Calculated properties

Crystal & Space group & Case & Method & Remark & Magnetic moment [μB per atom] & expt. \\
\hline
GdCo$_3$B$_2$ & P6/mmm & - & PBEsol+SOC & - & 1.15 & saturation moment per atom = 1.15 μB \\
NiAs-type chromium(II) sulfide & - & on the lattice of NbS & HSEsol & - & 1.99 & - \\
CoNiTe$_2$O$_2$ & P4mm & - & GGA-PBEsol & - & 0.10 & - \\
Cu3Au-type CrPt$_3$ & - & - & r2SCAN+SOC & - & 0.76 & saturation moment per atom = 0.545 μB (Cu3Au type, 0 K, ordered state) \\
SrFe2S4 & I4/m & - & GGA-PBEsol & - & 0.00 & - \\
tetragonal diiron boride & I4/mcm & - & SCAN & - & 1.53 & saturation moment per atom = 1.27 μB (CuAl2 type) \\
VZn$_3$ & Fmmm & - & WC & - & 0.54 & - \\
Ba2LaO6Ru & P-1, #2 & +1% biaxial strain parallel to (100) & r²SCAN & not the ground state & 0.30 & - \\
YMnRuSi2 & I-4m2 & - & r2SCAN+rVV10 & - & 0.56 & - \\
PdRh$_3$Co$_6$ & Amm2 & - & BEEF-vdW & - & 1.16 & - \\
MnIr3 & P4/mmm & +2.25% biaxial strain in the (110) plane & WC & not the ground state & 0.00 & - \\
MnFe$_2$Si$_3$ & Cmmm & on the lattice of MnFe2Ge3 & r²SCAN & - & 1.01 & - \\